Computed values

[r2SCAN+rVV10] ordered FrBr0.8Cl0.2 (No. 71): energy above hull = 56 meV/atom, density = 5.00 g/cm³, formation energy with spin-orbit coupling = -1.992 eV/atom